We ran DFT (PBEsol) on a (100) film of Bi1 Ge2 Hf1 O8 (thickness ~10 Å, Se replacing the outermost O atoms) and found that its average nearest-neighbor distance is 1.883 Å, its thickness between the outermost atoms is 11.23 Å and its distance from a substituent to the closest unsubstituted atom of the slab is 2.325 Å.